## SiH3Cl adsorbed on bare monoclinic HfO2(-111), coverage 0.76 per nm², intact
r2SCAN+rVV10 results
remark: partly dissociated, with a bond stretched by over 18%; at best metastable, as a reacted form is lower in r2SCAN+rVV10
E_def(surface): 2.04 eV
energy cost of distorting the adsorbate from its free geometry to its adsorbed geometry: 3.30 eV
interaction energy (E_int) of the distorted fragments, adsorbate and surface: -7.09 eV
nonlocal vdW term of the adsorption energy: -0.38 eV
zero-point energy change upon adsorption (ΔZPE): 0.11 eV
highest harmonic vibrational frequency of the adsorbate: 2197 cm⁻¹

## InMe3 adsorbed on AlN(10-10), with one F on each top Al and one H on each top N, intact molecule, surface coverage 1.08 nm^-2
r2SCAN+rVV10 results
E_def(surface): 0.04 eV
energy cost of distorting the adsorbate from its free geometry to its adsorbed geometry: 0.05 eV
interaction energy (E_int) of the distorted fragments, adsorbate and surface: -0.89 eV
nonlocal vdW term of the adsorption energy: -0.36 eV

## TMSCl adsorbed on the clean Ni(100) surface, intact molecule, surface coverage 1.04 nm^-2
r2SCAN+rVV10 results
remark: at best metastable, as a reacted form is lower in r2SCAN+rVV10
E_def(surface): 0.07 eV
energy cost of distorting the adsorbate from its free geometry to its adsorbed geometry: 0.06 eV
interaction energy (E_int) of the distorted fragments, adsorbate and surface: -1.02 eV
nonlocal vdW term of the adsorption energy: -0.43 eV

## WF6 adsorbed on bare tetragonal SrTiO3(001), SrO-ended, coverage 0.83 per nm², intact
r2SCAN+rVV10 results
remark: the real surface's reconstruction is left out
E_def(surface): 1.47 eV
energy cost of distorting the adsorbate from its free geometry to its adsorbed geometry: 3.65 eV
interaction energy (E_int) of the distorted fragments, adsorbate and surface: -9.69 eV
nonlocal vdW term of the adsorption energy: -0.37 eV

## ZrCl4 adsorbed on bare 4H-SiC(11-20), coverage 0.93 per nm², intact
r2SCAN+rVV10 results
E_def(surface): 0.65 eV
energy cost of distorting the adsorbate from its free geometry to its adsorbed geometry: 1.79 eV
interaction energy (E_int) of the distorted fragments, adsorbate and surface: -5.53 eV
nonlocal vdW term of the adsorption energy: -0.58 eV
zero-point energy change upon adsorption (ΔZPE): 0.03 eV
highest harmonic vibrational frequency of the adsorbate: 419 cm⁻¹

## GeH4/wz-ZnO(10-10), hydroxylated (terminal OH: 3.0 nm⁻², bridging OH: 3.0 nm⁻², H2O: 3.0 nm⁻²), intact molecule, surface coverage 0.75 nm^-2
r2SCAN+rVV10 results
E_def(surface): 0.00 eV
energy cost of distorting the adsorbate from its free geometry to its adsorbed geometry: 0.00 eV
interaction energy (E_int) of the distorted fragments, adsorbate and surface: -0.32 eV
nonlocal vdW term of the adsorption energy: -0.18 eV
zero-point energy change upon adsorption (ΔZPE): 0.03 eV
highest harmonic vibrational frequency of the adsorbate: 2175 cm⁻¹

## NO adsorbed on monolayer WS2 (freestanding), intact molecule, surface coverage 0.72 nm^-2
r2SCAN+rVV10 results
E_def(surface): 0.00 eV
energy cost of distorting the adsorbate from its free geometry to its adsorbed geometry: 0.00 eV
interaction energy (E_int) of the distorted fragments, adsorbate and surface: -0.13 eV
nonlocal vdW term of the adsorption energy: -0.09 eV
zero-point energy change upon adsorption (ΔZPE): 0.02 eV
highest harmonic vibrational frequency of the adsorbate: 1927 cm⁻¹

## Ta(NMe2)5 adsorbed on bare TiN(111), ending in Ti, intact molecule, surface coverage 0.68 nm^-2
r2SCAN+rVV10 results
remark: the slab's magnetism is unchecked; the slab's magnetism is probably much exaggerated; at best metastable, as a reacted form is lower in r2SCAN+rVV10
E_def(surface): 0.04 eV
energy cost of distorting the adsorbate from its free geometry to its adsorbed geometry: 0.21 eV
interaction energy (E_int) of the distorted fragments, adsorbate and surface: -1.41 eV
nonlocal vdW term of the adsorption energy: -0.92 eV

## CoCp(CO)2 adsorbed on a free monolayer of MoS2, with one top S in 16 missing, coverage 0.72 per nm², intact
r2SCAN+rVV10 results
remark: at best metastable, as a reacted form is lower in r2SCAN+rVV10
E_def(surface): 0.00 eV
energy cost of distorting the adsorbate from its free geometry to its adsorbed geometry: 0.00 eV
interaction energy (E_int) of the distorted fragments, adsorbate and surface: -0.60 eV
nonlocal vdW term of the adsorption energy: -0.43 eV

## SnCl4 on Si(111) terminated by one H atom per surface Si atom, intact molecule, surface coverage 0.87 nm^-2
r2SCAN+rVV10 results
E_def(surface): 0.00 eV
energy cost of distorting the adsorbate from its free geometry to its adsorbed geometry: 0.00 eV
interaction energy (E_int) of the distorted fragments, adsorbate and surface: -0.31 eV
nonlocal vdW term of the adsorption energy: -0.25 eV
zero-point energy change upon adsorption (ΔZPE): 0.01 eV
highest harmonic vibrational frequency of the adsorbate: 396 cm⁻¹

## Hf(NEtMe)4 adsorbed on bare rutile SnO2(110), intact molecule, surface coverage 0.58 nm^-2
r2SCAN+rVV10 results
remark: partly dissociated, with a bond stretched by over 18%; at best metastable, as a reacted form is lower in r2SCAN+rVV10
E_def(surface): 2.66 eV
energy cost of distorting the adsorbate from its free geometry to its adsorbed geometry: 5.41 eV
interaction energy (E_int) of the distorted fragments, adsorbate and surface: -12.08 eV
nonlocal vdW term of the adsorption energy: -1.46 eV

## Zr(NMe2)4 adsorbed on β-Si3N4(0001) with 6.0 OH and 6.0 NH per nm², coverage 0.67 per nm², intact
r2SCAN+rVV10 results
remark: the surface is metastable, as it has a lower form; at best metastable, as a reacted form is lower in r2SCAN+rVV10
E_def(surface): 0.53 eV
energy cost of distorting the adsorbate from its free geometry to its adsorbed geometry: 0.19 eV
interaction energy (E_int) of the distorted fragments, adsorbate and surface: -1.80 eV
nonlocal vdW term of the adsorption energy: -0.65 eV

## SiH3(NMe2) adsorbed on Ge(111), with one Cl on each top Ge atom, intact molecule, surface coverage 0.80 nm^-2
r2SCAN+rVV10 results
E_def(surface): 0.00 eV
energy cost of distorting the adsorbate from its free geometry to its adsorbed geometry: 0.00 eV
interaction energy (E_int) of the distorted fragments, adsorbate and surface: -0.37 eV
nonlocal vdW term of the adsorption energy: -0.22 eV

## MoCl5/In0.5Ga0.5As(110), clean surface, intact molecule, surface coverage 0.69 nm^-2
r2SCAN+rVV10 results
remark: partly dissociated, with a bond stretched by over 18%; the alloy is an ordered stand-in
E_def(surface): 1.88 eV
energy cost of distorting the adsorbate from its free geometry to its adsorbed geometry: 2.39 eV
interaction energy (E_int) of the distorted fragments, adsorbate and surface: -6.57 eV
nonlocal vdW term of the adsorption energy: -0.55 eV
zero-point energy change upon adsorption (ΔZPE): 0.00 eV
highest harmonic vibrational frequency of the adsorbate: 386 cm⁻¹

## AsH3 adsorbed on hydroxylated hexagonal La2O3(0001), with 10.0 OH per nm², coverage 0.83 per nm², intact
r2SCAN+rVV10 results
remark: one of several forms of this termination; the surface is metastable, as it has a lower form; a bond of the surface opens
E_def(surface): 0.06 eV
energy cost of distorting the adsorbate from its free geometry to its adsorbed geometry: 0.00 eV
interaction energy (E_int) of the distorted fragments, adsorbate and surface: -0.44 eV
nonlocal vdW term of the adsorption energy: -0.20 eV
zero-point energy change upon adsorption (ΔZPE): 0.04 eV
highest harmonic vibrational frequency of the adsorbate: 2203 cm⁻¹

## O3 on chlorinated α-Al2O3(0001) (5.1 nm⁻² terminal Cl, 5.1 nm⁻² bridging OH), intact molecule, surface coverage 0.73 nm^-2
r2SCAN+rVV10 results
E_def(surface): 0.16 eV
energy cost of distorting the adsorbate from its free geometry to its adsorbed geometry: 0.02 eV
interaction energy (E_int) of the distorted fragments, adsorbate and surface: -0.62 eV
nonlocal vdW term of the adsorption energy: -0.20 eV
zero-point energy change upon adsorption (ΔZPE): 0.05 eV
highest harmonic vibrational frequency of the adsorbate: 1261 cm⁻¹

## TaCl5 adsorbed on GaN(0001), with NH2 on three in four of the top Ga atoms and NH3 on the rest, coverage 0.95 per nm², intact
r2SCAN+rVV10 results
remark: the slab has an unscreened polarization field
E_def(surface): 0.61 eV
energy cost of distorting the adsorbate from its free geometry to its adsorbed geometry: 0.74 eV
interaction energy (E_int) of the distorted fragments, adsorbate and surface: -2.05 eV
nonlocal vdW term of the adsorption energy: -0.51 eV
zero-point energy change upon adsorption (ΔZPE): 0.02 eV
highest harmonic vibrational frequency of the adsorbate: 414 cm⁻¹

## ZrCl4 on the α-cristobalite SiO2(101) facet with 4.9 Si–H bonds per nm², intact molecule, surface coverage 0.61 nm^-2
r2SCAN+rVV10 results
E_def(surface): 0.09 eV
energy cost of distorting the adsorbate from its free geometry to its adsorbed geometry: 0.32 eV
interaction energy (E_int) of the distorted fragments, adsorbate and surface: -0.81 eV
nonlocal vdW term of the adsorption energy: -0.36 eV
zero-point energy change upon adsorption (ΔZPE): 0.02 eV
highest harmonic vibrational frequency of the adsorbate: 409 cm⁻¹

## NF3 adsorbed on bare Cu(100), coverage 0.99 per nm², intact
r2SCAN+rVV10 results
remark: at best metastable, as a reacted form is lower in r2SCAN+rVV10
E_def(surface): 0.01 eV
energy cost of distorting the adsorbate from its free geometry to its adsorbed geometry: 0.00 eV
interaction energy (E_int) of the distorted fragments, adsorbate and surface: -0.29 eV
nonlocal vdW term of the adsorption energy: -0.19 eV
zero-point energy change upon adsorption (ΔZPE): 0.01 eV
highest harmonic vibrational frequency of the adsorbate: 976 cm⁻¹

## TaCl5 adsorbed on fluorinated anatase TiO2(101), with 5.2 terminal F and 5.2 bridging F per nm², coverage 0.86 per nm², intact
r2SCAN+rVV10 results
E_def(surface): 0.14 eV
energy cost of distorting the adsorbate from its free geometry to its adsorbed geometry: 0.24 eV
interaction energy (E_int) of the distorted fragments, adsorbate and surface: -1.07 eV
nonlocal vdW term of the adsorption energy: -0.44 eV
zero-point energy change upon adsorption (ΔZPE): 0.02 eV
highest harmonic vibrational frequency of the adsorbate: 417 cm⁻¹

## hexafluoroacetylacetone (enol) adsorbed on bare MgO(100), coverage 0.71 per nm², intact
r2SCAN+rVV10 results
remark: at best metastable, as a reacted form is lower in r2SCAN+rVV10; a bond of the surface opens
E_def(surface): 1.21 eV
energy cost of distorting the adsorbate from its free geometry to its adsorbed geometry: 2.02 eV
interaction energy (E_int) of the distorted fragments, adsorbate and surface: -4.64 eV
nonlocal vdW term of the adsorption energy: -0.54 eV

## NH2 adsorbed on amorphous Ta2O5 with 4.7 OH per nm², coverage 0.79 per nm², intact
r2SCAN+rVV10 results
remark: one small patch, and a learned potential made the glass; the surface is metastable, as it has a lower form; at best metastable, as a reacted form is lower in r2SCAN+rVV10
E_def(surface): 0.66 eV
energy cost of distorting the adsorbate from its free geometry to its adsorbed geometry: 0.01 eV
interaction energy (E_int) of the distorted fragments, adsorbate and surface: -1.62 eV
nonlocal vdW term of the adsorption energy: -0.14 eV
zero-point energy change upon adsorption (ΔZPE): 0.14 eV
highest harmonic vibrational frequency of the adsorbate: 3503 cm⁻¹

## B2H6 adsorbed on hydroxylated β-Ga2O3(010) with 5.8 terminal OH and 5.8 bridging OH per nm², intact molecule, surface coverage 0.73 nm^-2
r2SCAN+rVV10 results
E_def(surface): 0.03 eV
energy cost of distorting the adsorbate from its free geometry to its adsorbed geometry: 0.01 eV
interaction energy (E_int) of the distorted fragments, adsorbate and surface: -0.48 eV
nonlocal vdW term of the adsorption energy: -0.23 eV